Calculated properties

Sc2In2YN5 (R-3m, rhombohedral) was studied in PBEsol, where its mh* (harmonic average over directions) equals 0.415 m_e, its modulus of rigidity (Hill average) equals 118.2 GPa, its Hill-averaged Young's modulus equals 293.4 GPa, its single-crystal elastic constant C11 equals 362.6 GPa and its single-crystal elastic constant C12 equals 109.1 GPa.
Within AM05, AgInGeO4 (I-4, tetragonal) (remark: doubtful) is found to have a mh* (harmonic average over directions) of 3.287 m_e.
Within r2SCAN, Ba3La4O9 (R3) (remark: doubtful) is found to have a mh* (harmonic average over directions) of 2.294 m_e.
Within rVV10, Ga2IBr3 (Cm, monoclinic) is found to have a mh* (harmonic average over directions) of 0.854 m_e, a modulus of rigidity (Hill average) of 6.89 GPa, a Hill-averaged Young's modulus of 17.84 GPa, a highest Γ-point phonon frequency of the simulation cell of 286.6 1/cm, a mixing enthalpy with respect to C2/m GaI2 and C2/m GaBr2 of 7.518 meV atom⁻¹ and a νH of 0.294.
RbAsCl3F (P1, triclinic) was studied in WC (remark: doubtful), where its mh* (harmonic average over directions) equals 2.279 m_e.
KCuF2 (R-3m) was studied in mBJ (remark: doubtful), where its mh* (harmonic average over directions) equals 5.643 m_e.
Within PBEsol+D3(BJ), Li2AgBiF6 (R3) (remark: doubtful) is found to have a mh* (harmonic average over directions) of 5.853 m_e.
Within PBEsol, Cs2RbIrH6 (Fm-3m, cubic) (remark: doubtful) is found to have a mh* (harmonic average over directions) of 7.494 m_e.